Calculated properties

With r2SCAN+SOC, we obtain for hole carriers in Ba2As6O11 (No. 1) (remark: The holes are so heavy that they may hop rather than move in bands, which the calculation assumes) a thermopower S with 1e+18 carriers/cm³ at 600 K of 731 μV/K, a thermopower S with 1e+19 carriers/cm³ at 600 K of 533 μV/K, a thermopower S with 1e+20 carriers/cm³ at 600 K of 334 μV/K and a thermopower S with 1e+21 carriers/cm³ at 600 K of 133 μV/K. With r2SCAN+SOC, we obtain for hole carriers in C12H12F4O8Zn (No. 2) (remark: The holes are so heavy that they may hop rather than move in bands, which the calculation assumes) a thermopower S with 1e+18 carriers/cm³ at 600 K of 759 μV/K, a thermopower S with 1e+19 carriers/cm³ at 600 K of 561 μV/K, a thermopower S with 1e+20 carriers/cm³ at 600 K of 362 μV/K and a thermopower S with 1e+21 carriers/cm³ at 600 K of 158 μV/K. Calculations on negative charge carriers (e⁻) in InCu2YO4 (No. 164) with r2SCAN+SOC (remark: The undoped crystal's own electrons and holes change the coefficient by 10 μV/K or more up to 10¹⁸ per cm³ at 900 K, and the second set's often at heavier doping and lower temperature too. Those values hang on the gap, and on giving electrons and holes the same relaxation time. r2SCAN usually makes a gap too narrow. HSE06 gives these bands a gap of 1.89 eV) yield a thermopower S with 1e+18 carriers/cm³ at 600 K of -518 μV/K, a thermopower S with 1e+19 carriers/cm³ at 600 K of -323 μV/K and a thermopower S with 1e+20 carriers/cm³ at 600 K of -141 μV/K. Calculations on hole carriers in Al2Ca3Si2 (No. 71) with HSE06+SOC yield a thermopower S with 1e+18 carriers/cm³ at 600 K of -1 μV/K, a thermopower S with 1e+19 carriers/cm³ at 600 K of -1 μV/K, a thermopower S with 1e+20 carriers/cm³ at 600 K of -1 μV/K and a thermopower S with 1e+21 carriers/cm³ at 600 K of -5 μV/K. With r2SCAN+SOC, we obtain for negative charge carriers (e⁻) in Ag2BaSiTe3Se (No. 1) (remark: The undoped crystal's own electrons and holes change the coefficient by 10 μV/K or more up to 10¹⁸ per cm³ at 300 K, up to 10¹⁹ at 600 K and up to 10¹⁹ at 900 K, and the second set's often at heavier doping and lower temperature too. Those values, of which some even have their sign reversed, hang on the gap, and on giving electrons and holes the same relaxation time. r2SCAN usually makes a gap too narrow. HSE06 gives these bands a gap of 0.55 eV) a thermopower S with 1e+18 carriers/cm³ at 600 K of -42 μV/K, a thermopower S with 1e+19 carriers/cm³ at 600 K of -242 μV/K and a thermopower S with 1e+20 carriers/cm³ at 600 K of -112 μV/K. With HSE06+SOC, we obtain for electrons in Sr3Se2S (P-3m1) a thermopower S with 1e+18 carriers/cm³ at 600 K of -579 μV/K, a thermopower S with 1e+19 carriers/cm³ at 600 K of -382 μV/K, a thermopower S with 1e+20 carriers/cm³ at 600 K of -193 μV/K and a thermopower S with 1e+21 carriers/cm³ at 600 K of -58 μV/K. With HSE06+SOC, we obtain for holes in Sn2O(CN2) (Pccn) a thermopower S with 1e+18 carriers/cm³ at 600 K of 526 μV/K, a thermopower S with 1e+19 carriers/cm³ at 600 K of 330 μV/K, a thermopower S with 1e+20 carriers/cm³ at 600 K of 150 μV/K and a thermopower S with 1e+21 carriers/cm³ at 600 K of 46 μV/K. With r2SCAN+SOC, we obtain for negative charge carriers (e⁻) in Bi2O6S (No. 15) a thermopower S with 1e+18 carriers/cm³ at 600 K of -637 μV/K, a thermopower S with 1e+19 carriers/cm³ at 600 K of -439 μV/K, a thermopower S with 1e+20 carriers/cm³ at 600 K of -250 μV/K and a thermopower S with 1e+21 carriers/cm³ at 600 K of -111 μV/K. Calculations on hole carriers in InSbS (No. 12) with r2SCAN+SOC (remark: The undoped crystal's own electrons and holes change the coefficient by 10 μV/K or more up to 10¹⁸ per cm³ at 900 K, and the second set's often at heavier doping and lower temperature too. Those values hang on the gap, and on giving electrons and holes the same relaxation time. r2SCAN usually makes a gap too narrow. HSE06 gives these bands a gap of 1.34 eV) yield a thermopower S with 1e+18 carriers/cm³ at 600 K of 577 μV/K, a thermopower S with 1e+19 carriers/cm³ at 600 K of 379 μV/K, a thermopower S with 1e+20 carriers/cm³ at 600 K of 191 μV/K and a thermopower S with 1e+21 carriers/cm³ at 600 K of 63 μV/K. Calculations on hole carriers in Ca(HSeO3)2·H2O (No. 2) with r2SCAN+SOC (remark: The holes are so heavy that they may hop rather than move in bands, which the calculation assumes) yield a thermopower S with 1e+18 carriers/cm³ at 600 K of 761 μV/K, a thermopower S with 1e+19 carriers/cm³ at 600 K of 562 μV/K, a thermopower S with 1e+20 carriers/cm³ at 600 K of 363 μV/K and a thermopower S with 1e+21 carriers/cm³ at 600 K of 157 μV/K. Calculations on negative charge carriers (e⁻) in Zn2Ba3As4 (No. 12) with HSE06+SOC yield a thermopower S with 1e+18 carriers/cm³ at 600 K of -8 μV/K, a thermopower S with 1e+19 carriers/cm³ at 600 K of -16 μV/K and a thermopower S with 1e+20 carriers/cm³ at 600 K of -70 μV/K. Calculations on negative charge carriers (e⁻) in AlCuSeS (No. 9) with HSE06+SOC yield a thermopower S with 1e+18 carriers/cm³ at 600 K of -390 μV/K, a thermopower S with 1e+19 carriers/cm³ at 600 K of -207 μV/K and a thermopower S with 1e+20 carriers/cm³ at 600 K of -115 μV/K.